MnCuAgSiTe₄ (I-4); GGA-PBEsol; magnetization M: 0.6 μ_B/atom
magnesium iron oxide MgFe₂O₃ (Immm); LDA; magnetization M: 1.3 μ_B/atom
intermetallic CrMn₂Ru (Fm-3m), on the lattice of CrMn2Ni; PBEsol+SOC (remark: doubtful: a control may not isolate what it is meant to, or may not be quite as described); magnetization M: 1.0 μ_B/atom
WTi3N4 (Pmm2); mBEEF; magnetization M: 0.2 μ_B/atom